Simulation summary

compound & system & theory & remark & result \\
\hline
F on N's site with added H near the interface of Al2O3 on GaN(0001) & d = 6.2 Å into GaN, interface 1: Ga-polar GaN(0001)/Al$_2$O$_3$ & r2SCAN & one site in one model; a metastable level in HSE06; its depth differs with its charge; the same calculation in HSE06 missed its lab check & thermodynamic charge transition level ε(+3/+2) referenced to the GaN valence band maximum 1.92 eV \\
V_N near the Si$_3$N$_4$/GaN interface on the polar faces of GaN & Si$_3$N$_4$/GaN interface #2 (N-polar, (000$\bar{1}$)), 2.2 Å on the amorphous Si$_3$N$_4$ side, bonded to 3 Si & HSE06 & one site in one model; a metastable level; its rebonding leaves an atom further out short of a bond; not converged with the cell's size; this method missed its lab check & thermodynamic charge transition level ε(+2/+1) referenced to the GaN valence band maximum 1.12 eV; trap depth below the GaN conduction band edge, +2/+1 transition 2.09 eV; ε(+2/+1) − E$_{VBM}$, a-Si$_3$N$_4$ 0.77 eV; trap level (+2/+1) below E$_C$ of a-Si$_3$N$_4$ 3.67 eV \\
V_Ga near the HfO$_2$/GaN(0001) interface & GaN side of interface 1, the Ga-face (0001) of GaN facing HfO$_2$, 6.1 Å in, 4 N neighbours & HISS & one site in one model; a metastable level in HSE06; the defect moves or rebonds away from this site; a broken-symmetry spin state; the same calculation in HSE06 missed its lab check & thermodynamic charge transition level ε(+2/+1) referenced to the GaN valence band maximum 0.88 eV \\
dangling bond on a Ga atom bonded to three N, with Cl added, near the interface of SiO$_2$ on GaN(1$\bar{1}$00) & 0.6 angstroms inside the GaN from interface 1 & TASK & one site in one model; one charge is only metastable; a lower structure may be missing; the same calculation in HSE06 missed its lab check & thermodynamic charge transition level ε(+1/0) referenced to the GaN valence band maximum -0.42 eV \\